Simulation summary

| Crystal | Theory | Remark | Reaction energy (each species adsorbed separately) [eV] |
|---|---|---|---|
| dissociation of adsorbed cyclo[CCCH2CH2CHCHCH2CH] into cyclo[CCCH2CH2CCHCH2CH]* and H* on Ru(0001) | optB88-vdW//rev-vdW-DF2 | not checked against measurements | -0.11 |
| decomposition of surface-bound CH3CCH to surface-bound CH2CCH and hydrogen adatom on Mo(110) | RPBE//rev-vdW-DF2 | not checked against measurements | 0.22 |